Computed values

* the C49 ZrSi2(001) / 7 atomic planes of N-terminated rock-salt TiN(111) / C49 ZrSi2(001) junction, listed from the bottom up, matched at 4:15:4 surface cells, strained by up to 3.8%, each crystal's close-packed rows turned from the last one's by 5° then 5°: r2SCAN (remark: this method missed its lab check; an idealized interface; a lower structure may exist) work of adhesion between the TiN and the upper ZrSi2 2.76 J m-2
* hcp Ru(0001) / 7 atomic planes of N-terminated rock-salt TiN(111) / bcc Mo(110) junction, bottom/middle/top, surface cell ratio 15:12:14, ε_max = 3.8%, in-plane rotation of close-packed rows between adjacent crystals 19° (lower interface), 0° (upper interface): PBEsol (remark: the same calculation in r2SCAN missed its lab check; an idealized interface) W_ad of the Ru(bottom)/TiN interface 3.26 J m-2, thermodynamic work of adhesion, upper molybdenum on TiN 5.49 J m-2